Computed values

N2H4(ad) → 2 NH2(ad) on Mo(110) (CO precoverage: 7.1 nm⁻²), lateral cell area: 1.12 nm² by rev-vdW-DF2 (remark: not checked against measurements) => surface reaction energy ΔE, each adsorbate in its own cell -2.07 eV
a-In–Ga–Zn–O with cation ratio In:Ga:Zn = 3:2:1, O atom (bonded to 2 In and 1 Ga; 2.58 Å from the defect) at interstitial H (charge +1; as a hydroxyl; nearest metals In at 2.6 Å, In at 2.7 Å, In at 2.7 Å, Ga at 2.8 Å and In at 3.0 Å) by r²SCAN (remark: such values missed their lab check; a learned potential made the glass) => ¹⁷O quadrupole coupling C_Q (eQV_zz/h) 3.42 MHz, electric field gradient asymmetry parameter 0.49
β-Si3N4(0001) with 6.0 NH2 and 6.0 NH per nm², reaction N-InMe2* + N2H4 → N-InMe(NHNH2)* + CH4 (co-reactant's ligand exchange; following N-H* + InMe3 → N-InMe2* + CH4; the grafted In is bonded to one N and two NH2 of the surface), 1.50 nm² cell by r2SCAN+rVV10 => TS bond length of the new H-C bond 1.62 Å, TS bond length of the new In-N bond 2.33 Å, TS bond length of the scissile N-H bond 1.16 Å, TS bond length of the scissile In-C bond 3.00 Å, transition-state ν_imag (lower bound) 495 cm-1
bare, unpassivated (001) surface of the monoclinic polymorph of HfO2, surface O atom (bonded to 2 Hf, and to C of the adsorbate; level with the adsorbate-free surface's top heavy atom) beside intact adsorbed HCOOH, at a coverage of 0.95/nm² by HSE06 ΔSCF on r2SCAN+rVV10 geometries (remark: its lab check passed, but had no case like this; the surface is metastable, as it has a lower form; at best metastable, as a reacted form is lower; a bond of the surface opens) => binding energy Eb of the oxygen 1s level with respect to the vacuum level of the surface without adsorbates (calibrated to one measured line) 537.48 eV, O 1s chemical shift referenced to the substrate's own O 1s line 1.43 eV
a-In–Ga–Zn–O with cation ratio In:Ga:Zn = 2:1:3, O atom (bonded to 2 Ga and 1 Zn; 3.74 Å from the defect) at an O vacancy holding one H (charge -1; as H on metal; the missing O was bonded to 1 In and 3 Zn; nearest metals In at 1.6 Å, Zn at 2.0 Å, Zn at 2.0 Å, Zn at 2.2 Å and Zn at 3.1 Å) by HSE06 on r2SCAN geometries (remark: such values missed their lab check; a learned potential made the glass; it may ionize in a larger cell; metals trap two of the electrons, and in HSE06 such forms are almost never as stable as charge +1) => ¹⁷O quadrupole coupling C_Q (eQV_zz/h) 5.52 MHz
the aqueous reaction SiF3(CH2SiH3) + NH2OH → SiH3(CH3) + SiF3(ONH2), undissociated molecules at 1 mol/L in pure water, no explicit solvent by LC-ωPBE-D3(BJ)/SMD//B3LYP-D4 (remark: checked against only a few measurements) => change in Gibbs energy on reaction at 25 °C -54.2 kJ mol⁻¹
AlAs (F-43m), Cu on Al's site at the As core of the 90° Shockley partial, Burgers vector 1/6⟨112⟩, line along ⟨110⟩, glide plane (111), core structure: glide set, with the double-period reconstruction, one defect per 16.1 Å of line by HSE06 on r2SCAN geometries (remark: not checked against measurements) => stable q (core site, EF − EV = Eg/2) -2 e, most stable charge state in the bulk with the Fermi level at mid-gap -1 e, ε(+1/0) − E_VBM in the bulk 0.08 eV, ε(0/-1) − E_VBM in the bulk 0.47 eV, ε(-1/-2) − E_VBM in the bulk 1.05 eV
Au atom dissolved interstitially in amorphous Si2N2O, 0 charge state, average over supercells by r²SCAN (remark: a learned potential made the glass; charge or spin leaves the guest in some cells) => Bader charge of Au at the highest-energy point of the migration path 0.22 e, net spin moment at the migration saddle point 1 μ_B, nearest-neighbor distance of Au at the transition state of migration 2.30 Å, glass strain energy at the top of the migration barrier 2.37 eV
InMe3 adsorbed on Ge(111), with one Cl on each top Ge atom, molecular adsorption, coverage 0.80 nm⁻² by r2SCAN+rVV10 (remark: not checked against measurements) => adsorption energy (negative if bound) -0.45 eV
TiBr4* + H* → TiBr3* + HBr* step on C54-structured TiSi2(131) with Si/Ti termination, Miller indices referred to axes a < b < c by harmonic transition-state theory on r2SCAN+rVV10//rev-vdW-DF2 (remark: the same calculation in rev-vdW-DF2 missed its lab check on barriers; the path's real top is probably higher; probably too high; only an estimate, as no saddle converged) => common logarithm of the rate constant of the forward reaction in s⁻¹ per site, at 200 °C and unit coverages 0.6, log₁₀(k_−1/s⁻¹), reverse step, per site with θ = 1 for each reacting adsorbate, T = 300 °C 8.9
hydrogenated amorphous silicon carbide (SiC:H) with 42% H (modelled as Si40C44H60), reaction Si-Si + HBr → Si-Br + H-Si of one molecule with one Si-Si bond, at one 2.39 Å bond picked as typical, with the attacked Si bonded to 1 H, 2 C and 1 Si, and the leaving Si to 2 C and 2 Si at angles of 95°, 115° and 130° to the bond, in the product by r2SCAN+rVV10 (remark: the glass is a bond-switching model) => Si(attacked)–Si(leaving) distance 3.67 Å, Si–Br_mol distance at the attacked Si 2.23 Å, distance between the Br of the molecule and the transferred H 2.53 Å, distance d(Si–H) between the leaving and transferred atoms 1.47 Å
H out-diffusion at Si-terminated TaSi2(10-12), outward hop (≤2.15 Å deep → surface) of the weakest-bound H from a 9.8 nm⁻² layer (10 per cell), most stable site to most stable site, other adatoms kept on the surface, no tunneling correction by rev-vdW-DF2 + harmonic transition-state theory (remark: not checked against measurements; metastable, as a structure with another adatom moved lies lower) => log₁₀ k (T = 200 °C, k in s⁻¹) 10.8, log₁₀ k (T = 300 °C, k in s⁻¹) 11.2, log₁₀ k (T = 400 °C, k in s⁻¹) 11.5
the reaction Si3H8* → SiH3SiH2SiH2* + H* on Ni/Si-terminated NiSi(111) precovered with 1.9 dmap per nm², 1.54 nm² cell, dmap: 1-dimethylamino-2-propoxide by rev-vdW-DF2 (remark: this method missed its lab check on clean surfaces' barriers; an adsorbed state may be short-lived; it may split as it lands; the layer has a lower arrangement that the search missed; getting through the layer probably has a higher barrier; no saddle, as the path falls straight to the products) => ΔE_max of the proposed path vs. adsorbed reactant 0.14 eV
diffusion of the pair of substitutional Cl and a vacancy on Co sites in bulk fluorite CoSi2 by r²SCAN (remark: not checked against measurements; a path might leave an antisite behind) => migration energy 2.72 eV
wurtzite Zn0.67Mg0.33O(0001) film sandwiched between Rh-terminated RhAl(001) electrodes under short-circuit conditions, monodomain layer 8 cation planes thick, lower-fraction cation ordered into zigzag chains, abrupt junctions, RhAl (CsCl prototype) strained to be commensurate with the layer by LDA on r2SCAN+rVV10 geometries (remark: the same calculation in HSE06 missed its lab check; the electrode is strained by up to 5.8%; a band edge may be pinned at the Fermi level) => n-type Schottky barrier with polarisation pointing away from the interface 0.00 eV, electron barrier Φe at the interface with positive bound polarization charge 0.27 eV, EF − EV at the interface that the polarisation points away from 1.66 eV, hole barrier Φh at the interface with positive bound polarization charge 1.39 eV
Ga3AlP4 (P-43m), interstitial Mo, an ordered alloy by HSE06 => shortest Mo–Ga separation, defect charge +2 2.57 Å, shortest Mo–Al separation, defect charge +1 2.55 Å, shortest Mo–Ga separation, defect charge 0 2.52 Å